Calculated properties

LAK on r2SCAN geometries gives an O atom (bonded to 1 Ga and 3 Zn; to 1 Ga and 2 Zn without the defect; 3.68 Å from the defect) at an O vacancy holding two H (charge +2; as one H on metal and a hydroxyl; the missing O was bonded to 1 In, 1 Ga and 2 Zn; nearest metals Ga at 1.8 Å, Zn at 2.1 Å, In at 2.3 Å, Zn at 2.5 Å and Zn at 3.3 Å) in non-crystalline InGaZnO4 formed by cooling at 270 kelvin per picosecond (remark: such values missed their lab check; a learned potential made the glass) a ¹⁷O quadrupolar coupling constant C_Q of -3.83 MHz.